Simulation summary

With GFN1-xTB (tight binding), we obtain for Al3 As2 P1 (space group Imm2) a volume per atom of 21.5 Å³ per atom.